First-principles data

Task: estimate the DFT (PBEsol) result for a (0 0 1)-oriented surface of karrooite (magnesium dititanate) (film 15.0 angstroms in thickness).
Answer: IP 6.11 eV

Q: What does DFT (PBE) give for a neutral vacant O site (VO) (site 3 of 4) in MgCdZn4O6 (P2/m) (24 atoms per supercell, pure elements as reference) (remark: doubtful: it includes the strain energy of another functional's geometry)?
A: The formation enthalpy is 3.80 eV.

Q: What does PET-OMat-S (machine-learned potential) give for Pb2SSe (R-3m)?
A: The formation energy is -0.56 eV atom⁻¹.

Q: What does EAM (force field) give for the Fe4Ni (1 1 0) surface (I4/m) (film 9.0 angstroms in thickness)?
A: The γ_surf is 1.75 J m-2.

Task: estimate the DFT (PBE) result for a substitutional F impurity at the O site (FO) (site 3 of 4) in LuScSi2O7 (C2) (on 1 of 21 sublattice sites).
Answer: a 6.667 angstrom, lattice parameter b 8.856 angstrom, cell length c 4.788 angstrom, ⟨d⟩ from the doped site to its 2 NNs 2.088 angstrom and ΔV/V (per-atom volumes) 2.416 %

Q: What does r2SCAN meta-GGA give for a substitutional Sn impurity at the Sb site (SnSb) in a sheet of InSbSe2Te (doped with 25% tin) (remark: doubtful)?
A: The work function is 5.24 eV.

Task: estimate the HSE06@PBE result for AlIn7O12 (P1).
Answer: calculated bandgap 2.71 eV

Task: estimate the PET-OMat-S (machine-learned potential) result for the (11-20) surface of ZnSnN2 (P3m1) (3.4 Å film).
Answer: γ_surf 0.94 J m-2

Q: What does DFT (PBE) give for the (100) surface of LaMnAs (P4/nmm) (8.0 Å film)?
A: The magnetic moment per atom is 0.59 μB/atom.

Task: estimate the DFT (PBEsol) result for a (010) film of TiSi (about 8 Å thick, with Hf for the outermost Ti).
Answer: work function 3.62 eV

Q: What does DFT (PBE) give for a substitutional Se impurity at the Te site (SeTe) in ZrGeTe (P4/nmm) (on 1 of 8 sublattice sites)?
A: The a is 3.855 angstrom, the ⟨d⟩ from the doped site to its 9 NNs is 3.232 angstrom and the ΔV/V (per-atom volumes) is -0.946 %.

Q: What does DFT (PBE) give for a neutral In-on-Sc antisite (site 2 of 3) in YSc6InN8 (Cmmm) (32-atom cell)?
A: The mean outward displacement of first-shell atoms from the defect site is 0.061 angstrom and the largest host-atom relaxation distance is 0.064 angstrom.

Q: What does HSE06@PBE give for a two-dimensional (2D) nanosheet of In2GaSe2S?
A: The IP is 6.48 eV.

Task: estimate the SevenNet-l3i5 (machine-learned potential) result for HfZrO4 (hafnium zirconate) (P21).
Answer: mean atomic volume 12.0 Å³ per atom

Q: What does DFT (PBE) give for a neutral vacant Ta site (VTa) (site 1 of 2) in MgHfTa2O8 (C2) (24 atoms per supercell) (remark: doubtful)?
A: The maximum local spin moment is 0.937 Bohr magnetons.

Q: What does DFT-LDA give for a (1 0 0)-oriented surface of ZrO2 (zirconium oxide) (Pca21) (film 7.9 angstroms in thickness)?
A: The conduction band minimum below the vacuum level is 4.25 eV.
Experiment gives ZrO2 (phase not stated) an electron affinity of 2.07 eV.

Task: estimate the DFT (PBE) result for the HfSnO4 (0 0 1) surface (P2/c) (film 10.6 angstroms in thickness).
Answer: IP 5.94 eV

Q: What does SCAN give for Nb3C2 (P4/mbm)?
A: The DOS within ~0.4 eV of E_F is 0.426 states/eV per atom.

Task: estimate the DFT (PBEsol) result for the epsilon-Au3In (1 0 0) surface (film 7.1 angstroms in thickness).
Answer: work function 4.88 eV

Task: estimate the r2SCAN+rVV10 result for a two-dimensional (2D) nanosheet of MoSeTe (P63mc) (layer count 3) (remark: doubtful).
Answer: IP 5.75 eV

Q: What does DFT (PBEsol) give for neutral H at an interstitial site (H_i) in hcp metallic silver (P63/mmc) (36 atoms per supercell) (remark: doubtful)?
A: The DOS within ~0.4 eV of E_F is 0.260 states/eV per atom.

Q: What does r2SCAN+D3(BJ) give for the (10-10) surface of Li3N (P6/mmm) (12.5 Å film) (remark: doubtful: it includes the strain energy of another functional's geometry)?
A: The γ_surf is 0.79 J m-2.

Task: estimate the rVV10 result for a sheet of SnGeSSe (Pm) (2 layers) (remark: doubtful).
Answer: conduction band minimum below the vacuum level 3.54 eV

Q: What does DFT (PBE) give for Al6InGeP6As2 (P1) (two dopants in close proximity) (remark: doubtful)?
A: The defect–defect interaction energy (negative if attractive) is -0.088 eV.